ZrNbSn (I4/mmm), +3% biaxial strain in the (110) plane, other dimensions held
functional: DFT-r2SCAN
electronic DOS in a window of about ±0.2 eV centered on the Fermi energy: 0.556 states/eV per atom
elastic strain energy: 37.75 meV/atom
average in-plane stress (σ_xx + σ_yy)/2 (tensile > 0): 8.779 GPa